Computed values

rMS-RPBEl gives a neutral vacancy on the iron sublattice in FeRh$_{2}$Al$_{3}$ (P4/mmm, No. 123) (24-atom cell, from the pure elements) (remark: doubtful: it includes the strain energy of another functional's geometry) an E$_{form}$ of 1.12 eV. HSE06 hybrid DFT predicts that a neutral carbon interstitial in Sc$_{5}$CSe$_{4}$ (I4/m, No. 87) (30-atom cell, from the pure elements) (remark: doubtful: it includes the strain energy of another functional's geometry) has an E$_{form}$ of -0.85 eV. r2SCAN+rVV10 gives a neutral vacancy on the copper sublattice (next to 3 Ca, 3 Cu and 4 Ga) in Ca$_{3}$Cu$_{8}$Ga$_{3}$ (P-1, No. 2) (28-atom cell, from the pure elements) an E$_{form}$ of 0.79 eV. vdW-DF3-opt2 predicts that a neutral vacancy on the nitrogen sublattice (next to 1 Al and 3 Ga) in Ga$_{5}$AlN$_{6}$ (C222, No. 21) (24-atom cell, from the pure elements) has an E$_{form}$ of 4.04 eV. OFR2 predicts that a neutral arsenic antisite on the titanium site in ZrTiAs$_{2}$Te$_{2}$ (Imm2, No. 44) (30-atom cell, from the pure elements) (remark: doubtful: it includes the strain energy of another functional's geometry) has an E$_{form}$ of 3.92 eV. r2SCAN meta-GGA gives a neutral vacancy on the selenium sublattice (next to 3 Ag, 1 As and 2 Sn) in Ag$_{2}$SnAsSe$_{4}$ (P1, No. 1) (32-atom cell, from the pure elements) an E$_{form}$ of 0.77 eV. DFT (PBEsol) gives a neutral vacancy on the indium sublattice (site 1 of 2) in KScIn$_{2}$Br$_{6}$ (R3, No. 146) (30-atom cell, from the pure elements) an E$_{form}$ of 1.16 eV. r2SCAN meta-GGA predicts that a neutral gold antisite on the cesium site in CsAgAu$_{2}$Se$_{2}$ (C2/m, No. 12) (36-atom cell, from the pure elements) has an E$_{form}$ of 3.98 eV. DFT (PBEsol) predicts that a neutral N-on-C antisite in Hf2CN (R3m) (28-atom cell, from the pure elements) has an E$_{form}$ of -2.54 eV. PET-OMat-S (machine-learned potential) predicts that a neutral vacancy on the lithium sublattice (4-fold site) in Li$_{2}$Cd$_{2}$PSb (R3m, No. 160) (24-atom cell, from the pure elements) has an E$_{form}$ of 1.34 eV. HSE06 hybrid DFT gives a neutral O interstitial in La2CdZnAs2O2 (P-4m2) (32-atom cell, from the pure elements) (remark: doubtful: it includes the strain energy of another functional's geometry) an E$_{form}$ of -1.70 eV. r2SCAN meta-GGA gives a neutral vacancy on the sulfur sublattice (site 2 of 4) in Cd$_{7}$HgS$_{4}$Se$_{4}$ (P1, No. 1) (32-atom cell, from the pure elements) an E$_{form}$ of 2.24 eV.